r2SCAN+U run on Li₂NiSiO₄ in Pmn2₁ finished: net magnetic moment μ = 0.0 μB/atom
r2SCAN+rVV10 run on Cu₃HgTe₂ in C2/m finished: bulk modulus K = 26 GPa
the study of doping limits (r2SCAN+rVV10, against HSE06's band edges) run on ordered Ga₂Te₂.₅S₀.₅ in Pmm2 finished: EC − EF at the n-type doping limit = 0.291 eV
PBEsol run on Nb₃Ge₂ in P4/mbm finished: volume per atom = 16 Å3/atom
PBE0 run on CaZrGeO₅ in P1̄ finished: volume per atom = 13 Å3/atom
r²SCAN run on TiMo₅ in C2/m finished: formation energy = -0.1 eV atom⁻¹
r²SCAN run on Sc₃Al₂B₂ in Cmmm finished: bulk modulus K = 110 GPa
r²SCAN run on Gd₂Si₂O₇ in P2₁/c, point defect Seᵢ (remark: for that concentration alone) finished: binding energy of an extra selenium atom to the host lattice = -3.94 eV